In experiments on Co9 Gd1 Si2 (I41/amd), the saturation moment per atom is 0.15 μB. At the r²SCAN level, Co9 Gd1 Si2 (space group I41/amd) shows a saturation magnetisation μ_0M_s of 0.43 T and a spin polarization at the Fermi level of -32 %.

At the r2SCAN+U level, Ca1 Cs4 F12 Ni3 (space group R-3m) shows a saturation magnetisation μ_0M_s of 0.21 T.

At the r²SCAN level, Be2 Ti1 (space group Fd-3m) shows a saturation magnetisation μ_0M_s of 0.44 T and a spin polarization at the Fermi level of 43 %.

At the r2SCAN+U level, Rb3NpO4 (space group P2/c) shows a saturation magnetisation μ_0M_s of 0.15 T.

According to r2SCAN+U, Ba2 Ca1 Cr2 F14 (space group P2/c) has a saturation magnetisation μ_0M_s of 0.16 T.

At the r²SCAN level, Ca3 Ni7 Pd2 (space group R-3m) shows a saturation magnetisation μ_0M_s of 0.18 T and a spin polarization at the Fermi level of -51 %.

At the r2SCAN+U level, As1 F6 K1 Ni1 (space group P3) shows a saturation magnetisation μ_0M_s of 0.17 T.

At the r2SCAN+U level, Ni3 O6 Po1 (space group R3) shows a saturation magnetisation μ_0M_s of 0.21 T.

At the r²SCAN level, Cd1 Cs2 O12 U3 (space group R-3m) shows a saturation magnetisation μ_0M_s of 0.064 T and a spin polarization at the Fermi level of -61 %.

According to r²SCAN, Mo5CoRh6 (space group Immm) has a saturation magnetisation μ_0M_s of 0.13 T and a spin polarization at the Fermi level of 3 %.

At the r2SCAN+rVV10 level, Cl6 F2 Mn1 (space group C2/m) shows a saturation magnetisation μ_0M_s of 0.23 T and a spin polarization at the Fermi level of 54 %.

According to r²SCAN, Ge1 Mn2 Ni1 (space group F-43m) has a saturation magnetisation μ_0M_s of 0.11 T and a spin polarization at the Fermi level of -12 %.

According to r²SCAN, Al1 Mn1 Pt6 (space group P4/mmm) has a saturation magnetisation μ_0M_s of 0.46 T and a spin polarization at the Fermi level of 18 %.

At the r2SCAN+rVV10 level, Cs2 Pa1 Sc2 Se6 (space group C2/m) shows a saturation magnetisation μ_0M_s of 0.033 T.

At the r²SCAN level, Al1 Co9 La2 (space group Cmmm) shows a saturation magnetisation μ_0M_s of 0.87 T and a spin polarization at the Fermi level of -46 %.

At the r²SCAN level, Y3MnNi8 (space group R3m) shows a saturation magnetisation μ_0M_s of 0.37 T and a spin polarization at the Fermi level of -47 %.

At the r²SCAN level, Ca1 Cs1 F6 Zn1 (space group C2/m) shows a saturation magnetisation μ_0M_s of 0.079 T and a spin polarization at the Fermi level of -100 %.

At the r2SCAN+U level, Cu2 Fe1 O4 (space group I41/amd) shows a saturation magnetisation μ_0M_s of 0.61 T and a spin polarization at the Fermi level of -99 %.

At the r2SCAN+U level, Cd2 Fe1 O6 Pu1 (space group R-3) shows a saturation magnetisation μ_0M_s of 0.73 T.

According to r²SCAN, Fe15 Ge1 (space group Cmmm) has a saturation magnetisation μ_0M_s of 2.40 T and a spin polarization at the Fermi level of -41 %.

According to r2SCAN+rVV10, La2 Na3 Pu1 Se6 (space group C2/m) has a saturation magnetisation μ_0M_s of 0.18 T.

At the r²SCAN level, Cr1 Fe1 Ga2 Rh4 (space group P4/mmm) shows a saturation magnetisation μ_0M_s of 0.87 T and a spin polarization at the Fermi level of 91 %.

At the r2SCAN+rVV10 level, Ca2 Pd1 Sb1 (space group P21/m) shows a saturation magnetisation μ_0M_s of 0.041 T and a spin polarization at the Fermi level of -17 %.

At the r²SCAN level, Mn2 Si1 Ta1 (space group Fm-3m) shows a saturation magnetisation μ_0M_s of 0.24 T and a spin polarization at the Fermi level of -100 %.

At the r²SCAN level, Au2 Ca5 Sb1 (space group I4/mcm) shows a saturation magnetisation μ_0M_s of 0.020 T and a spin polarization at the Fermi level of 18 %.

According to r²SCAN, Eu6 O12 Sb1 (space group R-3) has a saturation magnetisation μ_0M_s of 1.51 T and a spin polarization at the Fermi level of 100 %.

According to r²SCAN, Cu1 Fe4 Ni7 (space group P-1) has a saturation magnetisation μ_0M_s of 1.45 T and a spin polarization at the Fermi level of -60 %.

According to r2SCAN+rVV10, Bi2 Y5 Zn1 (space group Pnma) has a saturation magnetisation μ_0M_s of 0.052 T and a spin polarization at the Fermi level of -33 %.

At the r2SCAN+U level, Br6 Ce1 Li1 Pb1 (space group P-31c) shows a saturation magnetisation μ_0M_s of 0.039 T.

At the r²SCAN level, ScNi4Rh (space group F-43m) shows a saturation magnetisation μ_0M_s of 0.41 T and a spin polarization at the Fermi level of -68 %.

At the r2SCAN+rVV10 level, Am1 K5 P4 Ta1 (space group Cc) shows a saturation magnetisation μ_0M_s of 0.25 T.

According to r²SCAN, Mn5 P4 Ti3 (space group Pm) has a saturation magnetisation μ_0M_s of 0.24 T and a spin polarization at the Fermi level of -3 %.